| compound | case | functional | remark | result |
|---|---|---|---|---|
| amorphous SiO2 of low density | reaction Si-O + HF → Si-F + H-O of one molecule with one Si-O bond, at the bond with the lowest transition state found | PBE0-D3(BJ) on r2SCAN+rVV10 geometries | barely checked against measurements; the glass is a bond-switching model; probably about 0.2 eV too low, to judge by coupled cluster on molecules; the attacked bond doesn't fully break | barrier height from the molecule's lowest-energy configuration adjacent to the bond 0.81 eV |
| uncovered Ru(0001) surface | reaction Et* → CH2=CH2* + H* (ligand's decomposition on a metal; following C2H6 → Et* + H), 1.01 nm² cell | rev-vdW-DF2//r2SCAN+rVV10 | - | activation energy barrier (E_a) 0.24 eV; barrier for the reverse reaction 0.45 eV |
| Cl/Si0.5Ge0.5(100)-(2×1) (two Cl per dimer, one on each atom) | reaction GeH4 → GeH3* + H*, 1.22 nm² cell | r2SCAN+rVV10 | this method missed its lab check on barriers; one random arrangement of the alloy | activation energy from the adsorbed state 1.79 eV; apparent barrier (transition state vs. separated reactants) 1.65 eV |
| a-Si3N4 with 4.3 NH2/nm² and 4.3 NH/nm² | reaction SiMe3(NHSiMe3) → hmds* + H* (by N-H scission, opening one of the surface's Si-N bonds; SiMe3(NHSiMe3) = hexamethyldisilazane), 1.16 nm² cell | optB88-vdW//r2SCAN+rVV10 | r2SCAN+rVV10 missed its lab check on barriers; its edge-sharing tetrahedra may be unusually reactive; one patch of a glass that a learned potential made; the saddle covers only part of the step; the slab has a lower form | activation energy from the adsorbed state 1.95 eV; apparent barrier (transition state vs. separated reactants) 0.95 eV |